Hf3S12Sc4 [No. 12] by r²SCAN+rVV10 → density 4.42 g/cm³, energy above competing phases 29 meV/atom, cohesive energy 5.88 eV/atom
Al8Ni7Sr [No. 160], compare: mixture by DFT-LDA → volume in LDA 13.78 Å³ per atom, formation energy in LDA -0.603 eV per atom
ε1-Cu3Ge [Pmmn], dilute S solute by r²SCAN → heat of solution of S on Ge's site 0.56 eV, heat of solution of S on Ge's site at saturation 1.42 eV, change of volume by one atom of S on Ge's site 1.3 Å³, binding energy of S on Ge's site with a vacancy 0.30 eV
PbPt35S36 [No. 25] by r²SCANh → calculated band gap with spin-orbit coupling 1.08 eV, density 10.04 g/cm³, energy above competing phases 18 meV/atom
NiPdTi4V2 [No. 47] by r²SCAN → bulk modulus 145 GPa
sodium germanide [No. 88] by HSE → calculated band gap 0.00 eV
Rb11Cu4Nb5Te20 [P1] by r²SCAN+rVV10 → shear modulus 6 GPa, Young's modulus 17 GPa
CaLi2Mo6Se8 [No. 1] by r²SCAN → density 5.94 g/cm³, cohesive energy 4.42 eV/atom
FeMg2N6Ti3 [No. 12] by r²SCAN → formation energy -1.38 eV/atom
aluminum oxyhydroxide [No. 12] by GGA-PBEsol → net magnetic moment 0.00 μB/atom
ZnAl2S4 [I-4] by r²SCAN, averaged at 300 K, over all directions → mean hole mass 1.96 mₑ
Al4C4U [No. 87] by r²SCAN → volume 12.1 Å³/atom
Al2S4Sn [No. 79] by r²SCAN+rVV10 → formation energy -1.01 eV/atom
NdCoGa [Pnma] by r²SCAN (remark: 4f moments left out) → net magnetic moment 0.00 μB/atom
Ca3Ge5Y2 [No. 63] by r²SCAN → shear modulus 48 GPa, Young's modulus 114 GPa
AlZn2 (11-20) [No. 164] by r²SCAN → surface energy 0.82 J/m2